formula; symmetry; system; method; result; lab value
TiMnBa2O6; R-3m; -; r²SCAN; "ρ_calc 6.06 g/cc; signed distance to the hull of all other phases (positive above) 26 meV/atom; atomisation energy per atom 5.90 eV atom⁻¹"; -
Ti3N2; C2/m; -; r²SCAN; "ρ_calc 5.07 g/cc; signed distance to the hull of all other phases (positive above) 20 meV/atom; atomisation energy per atom 6.38 eV atom⁻¹; DOS(E_F) 0.38 per eV per atom"; -
BiLi3Br6; C2; -; r2SCAN+rVV10; "ρ_calc 4.50 g/cc; signed distance to the hull of all other phases (positive above) 5 meV/atom; atomisation energy per atom 2.99 eV atom⁻¹"; -
Ti2BaO5; Cmce; -; r²SCAN; "ρ_calc 4.93 g/cc; signed distance to the hull of all other phases (positive above) 54 meV/atom; atomisation energy per atom 6.54 eV atom⁻¹"; Ti2BaO5 (monoclinic, C2): density = 5.2 g/cm³ (single crystal)
Pt2Ge3; Pnma; -; OFR2; "ρ_calc 11.64 g/cc; DOS(E_F) 0.23 per eV per atom"; -
Mg36FeIr17; P4/mmm; no spin; r²SCAN; "ρ_calc 7.83 g/cc; atomisation energy per atom 3.77 eV atom⁻¹; DOS(E_F) 0.33 per eV per atom"; -
Ba2Bi2O5; P21/c; -; r2SCAN+rVV10; "ρ_calc 7.79 g/cc; signed distance to the hull of all other phases (positive above) -37 meV/atom; atomisation energy per atom 4.80 eV atom⁻¹"; -
SnZnAg2TeS3; Cm; -; r2SCAN+rVV10; "ρ_calc 5.30 g/cc; signed distance to the hull of all other phases (positive above) 80 meV/atom; atomisation energy per atom 3.29 eV atom⁻¹"; -
Cu3Y2; Cmcm; -; r²SCAN; "ρ_calc 6.24 g/cc; signed distance to the hull of all other phases (positive above) 16 meV/atom; atomisation energy per atom 4.21 eV atom⁻¹; DOS(E_F) 0.60 per eV per atom"; -
Pb2SiSe4; P21/c; -; r2SCAN+rVV10; "ρ_calc 6.34 g/cc; signed distance to the hull of all other phases (positive above) -16 meV/atom; atomisation energy per atom 3.73 eV atom⁻¹"; -
Ag2BaGeS4; I-42m; -; r2SCAN+rVV10; "ρ_calc 4.95 g/cc; signed distance to the hull of all other phases (positive above) -31 meV/atom; atomisation energy per atom 4.05 eV atom⁻¹"; density = 4.898 g/cm³ (tetragonal, calculated from X-ray cell)
OsCePN; P4/nmm; -; r²SCAN; "ρ_calc 9.46 g/cc; signed distance to the hull of all other phases (positive above) 13 meV/atom; atomisation energy per atom 6.23 eV atom⁻¹; DOS(E_F) 0.25 per eV per atom"; -
SnGe4O9; C2; -; r²SCAN; "ρ_calc 5.13 g/cc; signed distance to the hull of all other phases (positive above) 73 meV/atom; atomisation energy per atom 4.86 eV atom⁻¹"; -
Mg3MnO4; R-3m; -; r2SCAN+U; "ρ_calc 4.10 g/cc; signed distance to the hull of all other phases (positive above) 13 meV/atom"; -
VP2O7; C2/c; -; r2SCAN+U; "ρ_calc 3.09 g/cc; signed distance to the hull of all other phases (positive above) 20 meV/atom"; -
RuZr3Ca8O16; C2/m; -; r²SCAN; "ρ_calc 4.34 g/cc; signed distance to the hull of all other phases (positive above) 10 meV/atom; atomisation energy per atom 6.26 eV atom⁻¹"; -
Mn2Ba3O8; R-3m; -; r2SCAN+rVV10; "ρ_calc 5.43 g/cc; signed distance to the hull of all other phases (positive above) -45 meV/atom; atomisation energy per atom 5.42 eV atom⁻¹"; density = 5.25 g/cm³
SnNb2O6; C2/c; -; r2SCAN+rVV10; "ρ_calc 5.75 g/cc; signed distance to the hull of all other phases (positive above) -32 meV/atom; atomisation energy per atom 6.43 eV atom⁻¹"; -
SnGa8; I4/mmm; -; r²SCAN; "ρ_calc 6.54 g/cc; signed distance to the hull of all other phases (positive above) 170 meV/atom; atomisation energy per atom 2.72 eV atom⁻¹; DOS(E_F) 0.39 per eV per atom"; -
Zn3AsO7B; Pna21; -; r²SCAN; "ρ_calc 4.94 g/cc; signed distance to the hull of all other phases (positive above) 22 meV/atom; atomisation energy per atom 4.55 eV atom⁻¹"; -
SnNa2Se3; P21/c; -; r2SCAN+rVV10; "ρ_calc 4.07 g/cc; signed distance to the hull of all other phases (positive above) 28 meV/atom; atomisation energy per atom 3.23 eV atom⁻¹"; SnNa2Se3 (monoclinic): density = 3.92 g/cm³ (experimental density)
Sc3Te2Se2; C2/m; -; r²SCAN; "ρ_calc 5.11 g/cc; signed distance to the hull of all other phases (positive above) 19 meV/atom; atomisation energy per atom 4.79 eV atom⁻¹; DOS(E_F) 0.33 per eV per atom"; -
CsSrP; P4/nmm; -; r²SCAN; "ρ_calc 3.57 g/cc; signed distance to the hull of all other phases (positive above) -63 meV/atom; atomisation energy per atom 2.87 eV atom⁻¹"; -
SnCdMg14; P-6m2; -; r²SCAN; "ρ_calc 2.66 g/cc; signed distance to the hull of all other phases (positive above) 33 meV/atom; atomisation energy per atom 1.80 eV atom⁻¹; DOS(E_F) 0.38 per eV per atom"; -